Computed values

* BaMg$_{2}$IrH$_{8}$ (Pmmm, #47): DFT (r2SCAN) E$_{form}$ -0.45 eV atom⁻¹
* CaLu$_{2}$S$_{4}$ (C2/m, #12): hybrid DFT (HSE06) calculated band gap 3.04 eV